Computed values

With PBE, we obtain for LiAg2 (P-3m1) an electronic density of states near the Fermi level (within about 0.4 eV) of 0.299 states/eV per atom.

Calculations on the point defect V_{Ti}^{0} in Heusler AlNi2Ti (32-atom supercell) with WC yield an electronic density of states near the Fermi level (within about 0.4 eV) of 0.761 states/eV per atom.